We ran LAK on r2SCAN geometries on an O atom (bonded to 3 Ga and 1 Zn; to 2 Ga and 2 Zn without the defect; 3.82 Å from the defect) at an O vacancy (charge 0; the missing O was bonded to 2 Ga and 2 Zn; nearest metals Zn at 2.1 Å, Ga at 2.2 Å, Ga at 2.2 Å, Zn at 2.3 Å and Ga at 3.5 Å) in amorphous Ga-Zn mixed oxide with a molar Ga-to-Zn ratio of 2:1 (remark: such values missed their lab check; a learned potential made the glass) and found that its ¹⁷O quadrupole coupling constant (C_Q) is -2.35 MHz.

When an O atom (neighbours Ga at 1.88 Å (which has 5 O), Ga at 1.91 Å (4 O), Ga at 2.00 Å (4 O); 2.5 Å from the defect) at interstitial H (charge -1; as H on metal; nearest metals Ga at 1.6 Å, Ga at 2.3 Å, Ga at 2.4 Å, Ga at 2.8 Å and Ga at 3.0 Å) in amorphous In-Ga oxide (In:Ga = 1:5) is calculated with r2SCAN (remark: such values missed their lab check; a learned potential made the glass; usually not the lowest form at this charge), the ¹⁷O quadrupole coupling constant (C_Q) is 4.77 MHz and the electric field gradient asymmetry parameter is 0.87.

When an O atom (bonded to 1 Ga and 3 Zn at 1.87 to 2.05 Å) in a-InGaZnO4 (cooling rate 3 K/ps) (quenched sample no. 6, free of defects) is calculated with LAK on r2SCAN geometries (remark: such values missed their lab check; a learned potential made the glass), the ¹⁷O quadrupole coupling constant (C_Q) is -2.76 MHz.

We ran LAK on r2SCAN geometries on an O atom (bonded to 1 In and 2 Ga at 1.84 to 2.16 Å) (the higher in coupling of 2 such) in amorphous In-Ga mixed oxide with a molar In-to-Ga ratio of 1:2 (quenched sample no. 5, free of defects) (remark: such values missed their lab check; a learned potential made the glass) and found that its ¹⁷O quadrupole coupling constant (C_Q) is 5.75 MHz.

When an O atom (bonded to 2 In and 2 Zn; 3.26 Å from the defect) at interstitial H (charge +1; as a hydroxyl; nearest metals Zn at 2.3 Å, Zn at 2.4 Å, In at 2.7 Å, Zn at 2.9 Å and In at 2.9 Å) in amorphous In-Zn mixed oxide with a molar In-to-Zn ratio of 2:1 is calculated with r2SCAN (remark: such values missed their lab check; a learned potential made the glass), the ¹⁷O quadrupole coupling constant (C_Q) is -1.68 MHz and the electric field gradient asymmetry parameter is 0.63.

We ran LAK on r2SCAN geometries on an O atom (bonded to 2 In and 1 Ga at 1.88 to 2.18 Å) in amorphous In-Ga-Zn-O (In:Ga:Zn = 2:3:1) (quenched sample no. 3, free of defects) (remark: such values missed their lab check; a learned potential made the glass) and found that its ¹⁷O quadrupole coupling constant (C_Q) is 3.35 MHz.

We ran LAK on r2SCAN geometries on an O atom (bonded to 4 Zn at 1.94 to 2.10 Å) in amorphous Ga-Zn mixed oxide with a molar Ga-to-Zn ratio of 1:5 (quenched sample no. 7, free of defects) (remark: such values missed their lab check; a learned potential made the glass) and found that its ¹⁷O quadrupole coupling constant (C_Q) is 1.69 MHz.

We ran r2SCAN on an O atom (neighbours Ga at 1.96 Å (which has 4 O), Ga at 1.97 Å (4 O), In at 2.17 Å (4 O); 2.24 Å from the defect) at an O vacancy (charge +2; the missing O was bonded to 3 In and 1 Ga; nearest metals Ga at 2.0 Å, In at 2.3 Å, In at 2.7 Å, In at 2.8 Å and In at 3.1 Å) in amorphous In-Ga mixed oxide with a molar In-to-Ga ratio of 3:1 (remark: such values missed their lab check; a learned potential made the glass; the sign means little, as η is near 1) and found that its ¹⁷O quadrupole coupling constant (C_Q) is 5.03 MHz and its electric field gradient asymmetry parameter is 0.89.

We ran HSE06 on r2SCAN geometries on an O atom (of a hydroxyl; neighbours Ga at 1.98 Å (which has 5 O), Ga at 2.01 Å (5 O); H at 0.970 Å; 0.97 Å from the defect) at interstitial H (charge -1; as a hydroxyl; nearest metals Ga at 2.4 Å, Ga at 2.5 Å, Ga at 2.8 Å, Ga at 3.0 Å and Ga at 3.0 Å) in a-Ga2O3 (remark: such values missed their lab check; a learned potential made the glass; metals trap two of the electrons; includes a lasting rearrangement of the glass; the sign means little, as η is near 1) and found that its ¹⁷O quadrupole coupling constant (C_Q) is 6.99 MHz and its electric field gradient asymmetry parameter is 0.85.

We ran LAK on r2SCAN geometries on an O atom (bonded to 1 In and 3 Zn; 2.90 Å from the defect) at an O vacancy holding one H (charge -1; as H on metal; the missing O was bonded to 1 In and 3 Zn; nearest metals In at 1.7 Å, Zn at 1.9 Å, Zn at 2.0 Å, Zn at 2.2 Å and Zn at 3.1 Å) in amorphous In-Zn oxide (In:Zn = 1:3) (remark: such values missed their lab check; a learned potential made the glass; it may ionize in a larger cell; metals trap two of the electrons, and in HSE06 such forms are almost never as stable as charge +1; the sign means little, as η is near 1) and found that its ¹⁷O quadrupole coupling constant (C_Q) is -1.16 MHz.

We ran r2SCAN on an O atom (bonded to 1 In, 2 Ga and 1 Zn; to 1 In, 1 Ga and 1 Zn without the defect; 3.44 Å from the defect) at an O vacancy holding one H (charge -1; as H on metal; the missing O was bonded to 2 Ga; nearest metals Ga at 1.9 Å, Ga at 2.3 Å, Zn at 2.6 Å, Ga at 2.9 Å and Zn at 3.0 Å) in amorphous In-Ga-Zn oxide (In:Ga:Zn = 1:4:1) (remark: such values missed their lab check; a learned potential made the glass; metals trap two of the electrons, and in HSE06 such forms are almost never as stable as charge +1) and found that its ¹⁷O quadrupole coupling constant (C_Q) is -1.68 MHz and its electric field gradient asymmetry parameter is 0.88.

When an O atom (bonded to 2 Ga and 1 Zn; 3.77 Å from the defect) at interstitial H (charge -1; as a hydroxyl; nearest metals Ga at 2.5 Å, Zn at 2.6 Å, Zn at 2.7 Å, Ga at 2.7 Å and Ga at 3.6 Å) in amorphous Ga-Zn mixed oxide with a molar Ga-to-Zn ratio of 1:1 is calculated with r2SCAN (remark: such values missed their lab check; a learned potential made the glass; metals trap two of the electrons; includes a lasting rearrangement of the glass), the ¹⁷O quadrupole coupling constant (C_Q) is 5.67 MHz and the electric field gradient asymmetry parameter is 0.32.

When an O atom (bonded to 2 In and 1 Ga at 1.83 to 2.19 Å) in amorphous In-Ga-Zn-O (In:Ga:Zn = 3:1:1) (quenched sample no. 5, free of defects) is calculated with LAK on r2SCAN geometries (remark: such values missed their lab check; a learned potential made the glass), the ¹⁷O quadrupole coupling constant (C_Q) is 4.49 MHz.

When an O atom (bonded to 1 In, 1 Ga and 1 Zn at 1.87 to 2.03 Å) in amorphous In-Ga-Zn-O (In:Ga:Zn = 1:3:2) (quenched sample no. 6, free of defects) is calculated with LAK on r2SCAN geometries (remark: such values missed their lab check; a learned potential made the glass), the ¹⁷O quadrupole coupling constant (C_Q) is 5.30 MHz.

We ran LAK on r2SCAN geometries on an O atom (bonded to 4 Zn; 3.90 Å from the defect) at interstitial H (charge -1; as H on metal; nearest metals In at 1.9 Å, Zn at 2.0 Å, In at 2.2 Å, In at 3.2 Å and In at 3.2 Å) in amorphous In-Zn mixed oxide with a molar In-to-Zn ratio of 1:2 (remark: such values missed their lab check; a learned potential made the glass; usually not the lowest form at this charge) and found that its ¹⁷O quadrupole coupling constant (C_Q) is -3.80 MHz.

We ran LAK on r2SCAN geometries on an O atom (bonded to 1 In and 3 Zn at 1.95 to 2.17 Å) in amorphous In-Zn mixed oxide with a molar In-to-Zn ratio of 1:1 (quenched sample no. 6, free of defects) (remark: such values missed their lab check; a learned potential made the glass) and found that its ¹⁷O quadrupole coupling constant (C_Q) is 2.64 MHz.